DFT results

Formula  Symmetry  Functional  Highest zone-centre vibration of the computed cell [cm⁻¹]
Sn$_2$Cs$_2$Br$_4$ClI  Amm2  SevenNet-l3i5 (machine-learned potential)  166.1